We ran r2SCAN+rVV10 on the band of the Si-O stretch of OH bonded to Si (mixed with the bend of OH bonded to Si; motion of the slab's own bonds; 5 modes per cell) at the reacting site before the step Hf-O-H* + AlMe3 → Hf-O-AlMe2* + CH4 (earlier: HfCl4 binds at O-H and loses Cl as HCl, then H2O replaces the grafted group's Cl with OH, releasing HCl (three times)) on α-cristobalite SiO2(101) slab bearing 4.9 single silanols (≡Si-OH) per square nanometer of surface (1.6 nm² supercell) (remark: such values missed their lab check in r2SCAN+rVV10) and found that its lower end of the band's harmonic frequency range is 892 cm^-1, its harmonic wave number of the uppermost mode in the band is 962 cm^-1, its harmonic vibrational wavenumber for light polarised along the surface normal is 935 cm^-1 and its harmonic IR band position for light polarized parallel to the surface is 927 cm^-1. We ran r2SCAN+rVV10 on the band of the Si-H stretch of SiH3 bonded to Si (the higher in wavenumber of 2 such; 2 modes per cell) at the reacting site after the step Si2H6(g) → Si2H5* + H* (at the two atoms of one dimer (bare Si and bare Si)) on clean Si0.5Ge0.5(001)-2×1 (2.5 nm² cell) (remark: the product may have lower forms) and found that its lower end of the band's harmonic frequency range is 2201 cm^-1, its harmonic wave number of the uppermost mode in the band is 2221 cm^-1, its harmonic vibrational wavenumber for light polarised along the surface normal is 2221 cm^-1 and its harmonic IR band position for light polarized parallel to the surface is 2203 cm^-1.